Crystal; Symmetry; Theory; Remark; Result; experiment
double perovskite Ba2CoO6Re; -; DFT-HSE06; -; computed energy gap 1.24 eV; -
NaBa2ReN4; P21/m; DFT-r2SCAN; -; "hole mass along the b-axis 3.9 mₑ; hole band mass in a direction inclined at 18° to [001] 8.5 mₑ; hole effective mass at 18 degrees from the direction perpendicular to the bc plane 11 mₑ"; -
monoclinic ScSn2Zr; #13; DFT-r2SCAN; -; N(E_F) with SOC 0.30 per eV per atom; -
monoclinic Ba8CaSr2; #12; DFT-r2SCAN; -; "average Ba Bader charge 0.21 e; average Sr Bader charge -0.31 e; average Ca Bader charge -1.05 e"; -
Mg8Pd2Pt; C2/m; DFT-r2SCAN; -; "volume-normalised absorption cross-section of a small spherical particle in water over 400–700 nm 24 μm²/μm³; volume-normalised absorption cross-section of a small spherical particle in water over 700–1350 nm 2.5 μm²/μm³"; -
monoclinic K3PmTb2Te6; #12; r²SCAN+rVV10; -; energy spacing of the two uppermost valence bands 0.00 eV; -
RbMoF6; Immm; r²SCAN+U; -; magnetic moment at the Mo site 0.53 Bohr magnetons; -
Pd8AuAl2; C2/m; DFT-r2SCAN; -; "ε_2^inter(0.5 eV) 59; ε_2^inter(0.75 eV) 49; ε_2^inter(1 eV) 44; ε_2^inter(1.25 eV) 31; ε_2^inter(1.5 eV) 25; ε_2^inter(2 eV) 17"; -
trigonal F6Hg3Se2Si; #164; DFT-HSE06; -; "computed smallest direct gap 4.26 eV; computed E_g^SOC 3.92 eV; computed direct band gap with SOC 4.26 eV"; -
tetragonal CaGe2IrPt; #119; DFT-r2SCAN; -; "reflectivity for light of wavelength 450 nm 44 %; reflectivity for light of wavelength 550 nm 48 %; reflectivity for light of wavelength 633 nm 54 %; reflectivity for light of wavelength 650 nm 55 %"; -
Rh4AgGa5; P4/mmm; DFT-r2SCAN; -; "lightness (L*) 78; CIE a* 2; b* 7; CIELAB chroma C* 7"; -
GdCoC2; Amm2; DFT-r2SCAN; -; "minimum C–C interatomic distance 1.37 angstrom; distance between the nearest cobalt and carbon atoms 1.94 angstrom; distance between the nearest gadolinium and carbon atoms 2.66 angstrom"; -
hexagonal Cr4GeInN2; #187; DFT-r2SCAN; -; "lightness (L*) 76; CIE a* 1; b* 0.00; CIELAB chroma C* 1"; -
tetragonal Ru2Sc3; #139; DFT-r2SCAN; -; (ρλ)_max (worst transport axis) 15.5 ×10⁻¹⁶ Ω m²; -
AcInO3; Pnma; DFT-r2SCAN; -; "average In Bader charge 1.93 e; average Ac Bader charge 2.28 e; average O Bader charge -1.40 e"; -
orthorhombic Ag3AlGa; #63; DFT-r2SCAN; -; computed energy gap 0.00 eV; -
SrBi2Ta2O9; Cmc21; r²SCAN+rVV10; -; computed energy gap 2.67 eV; band gap 3.94 eV (photoconductivity)
monoclinic CH6N8O5; #11; r²SCAN+rVV10; -; electron effective mass m* 27.00 mₑ; -
tetragonal NbPd4Ti5; #123; DFT-r2SCAN; -; "elastic stiffness C11 176 GPa; elastic stiffness C12 163 GPa; elastic stiffness C13 104 GPa; elastic stiffness C33 252 GPa; elastic stiffness C44 41.3 GPa; elastic stiffness C66 70.0 GPa"; -
orthorhombic AlBa3GaSn2; #44; DFT-r2SCAN; metallic, and in good metals electrons carry most of the heat; "B/G 1.51; speed of sound (longitudinal) 3.57 km/s; shear wave velocity 2.11 km/s; average acoustic velocity 2.34 km/s; T_D 212 K; minimum lattice thermal conductivity κ_min 0.40 W m-1 K-1"; -
hexagonal Cr6MgP4; #187; DFT-r2SCAN; -; density of states at the Fermi level 0.49 per eV per atom; -
Ni3Zn2Ga; P4/mmm; DFT-r2SCAN; -; "zz component of the Zn electric-field-gradient tensor in its principal axis system -0.99 ×10²¹ V/m²; (V_xx − V_yy)/V_zz at the Zn site 0.00; Zn NQCC (absolute value) 2.91 MHz; highest pure quadrupole resonance frequency of zinc 0.873 MHz; zz component of the Ga electric-field-gradient tensor in its principal axis system -2.68 ×10²¹ V/m²; (V_xx − V_yy)/V_zz at the Ga site 0.00"; -
orthorhombic CaPd5Si2; #71; DFT-r2SCAN; -; "lightness (L*) 80; CIE a* 0.00; b* 2; CIELAB chroma C* 3"; -
monoclinic K3LaP2S8; #14; r²SCAN+rVV10 shifted to the HSE06 gap; -; "energy at which direct absorption first reaches 1 per micrometre 3.80 eV; computed absorption edge offset above E_g 0.34 eV; energy at which direct absorption first reaches 10 per micrometre 4.36 eV; 589 nm absorption coefficient due to k-conserving transitions 0.00 per μm; theoretical maximum power conversion efficiency of a 0.5 μm thick solar cell from direct absorption 0.5 %"; -